Crystal; Case; Functional; Remark; Result
amorphous SiO2; reaction Si-O + HF → Si-F + H-O of one molecule with one Si-O bond, mean over 3 typical bonds; PBE0-D3(BJ) on r2SCAN+rVV10 geometries; "barely checked against measurements; a learned potential made the glass; probably about 0.2 eV too low, to judge by coupled cluster on molecules"; "transition state energy E_TS (referenced to the free gas and pristine glass) 1.05 eV; energy barrier relative to the most stable pre-reaction complex at the bond 1.36 eV"
clean (0001) facet of Ru; "reaction HfCp(NMe2)3 → Hf(C5H5)(NMe2)2* + NMe2* (HfCp(NMe2)3 = (cyclopentadienyl)tris(dimethylamido)hafnium) at a full inhibitor layer of methanesulfonic acid (bound by MeSO3H → CH3SO3* + ½ H2; 5.7 per nm²), less one molecule per cell,, slab cell with a surface area of 1.57 nm²"; r2SCAN+rVV10; "not checked against measurements; a structure isn't fully relaxed; from a constrained structure, not a true saddle; the inhibitors move aside, over an unknown barrier"; "transition-state energy relative to the separated reactants 3.57 eV; E_a from the adsorbed state 4.29 eV; change in transition-state energy due to the inhibitor (inhibited − uninhibited, most favorable site on each) 6.05 eV"